Computed values

hydroxylated α-cristobalite SiO$_{2}$(101) (single silanols, 4.9 OH/nm²), O atom (in C4H10AlO4; bonded to H and O) of the adsorbed product of the step O-AlMe(OiPr)* + O3 → O-AlMe(OCMe2-OOOH)* (earlier: AlMe2(OiPr) monomer binds at O-H and loses Me as CH4), coverage 0.61 per nm² by r2SCAN on r2SCAN+rVV10 geometries (remark: the product may have lower forms; less sure, as electrons probably drifted into a level that the hole pulls down) -> Bader charge of O (with the core hole, counting its charge) -0.39 e, adsorbate's gain of Bader electrons with the core hole (which overstates the charge transfer) 0.08